| formula | symmetry | system | theory | remark | result |
|---|---|---|---|---|---|
| Sc4Pt2AgAu | R-3m | 197Au Mössbauer spectrum | r²SCAN | - | nuclear quadrupole splitting of Au 0.15 mm/s; electric field gradient V_zz at Au 1.42 ×10²¹ V/m²; EFG asymmetry parameter η at the Au site 0.00 |
| NiFe3Mo2 | P63/mmc, No. 194 | - | r²SCAN with spin–orbit coupling | - | m_L(Mo) with spins along the c direction -0.007 μB; m_L(Fe) with spins along the c direction 0.058 μB; orbital moment of Fe for a-axis magnetisation 0.054 μB |
| SrBa3O4 | Cmmm, No. 65 | chlorine on the oxygen site, Wyckoff site 4h, x = 0.26, y = 0, z = 0.5, growth conditions giving the lowest defect formation energy | r²SCAN with HSE06 band edges | further charges may be stable | ΔH_f (E_F = E_VBM + E_g/2) -0.53 eV |
| LaMg2TaN4 | Pmn21 | - | GW (G0W0@r²SCAN) | - | theoretical band gap 3.6 eV |
| CuPt-ordered AlGaAs2 | R3m, No. 160 | manganese on the gallium site, at the defect's most favorable μ limit | r²SCAN with HSE06 band edges | further charges may be stable | ΔH_f (E_F = E_VBM + E_g/2) 0.69 eV |
| Fe3Ir electrode on a-SiO2 | - | - | r²SCAN | a learned potential made the glass | rigid work of separation 1.409 J m-2 |
| OsTh2I2 | R-3m, No. 166 | 189Os Mössbauer parameters | r²SCAN+rVV10 | - | e²qQ for Os -12.62 mm/s; electric field gradient V_zz at Os -17.7 ×10²¹ V/m²; EFG asymmetry parameter η at the Os site 0.00 |
| Zn2Cd3TeSe4 | Imm2, No. 44 | - | HSE06 with spin–orbit coupling | - | intrinsic Seebeck coefficient along the a axis at 600 K -124 μV/K; Seebeck tensor component S_bb at 600 K without doping -1080 μV/K; c-axis Seebeck coefficient α_c (undoped, T = 600 K) -902 μV/K |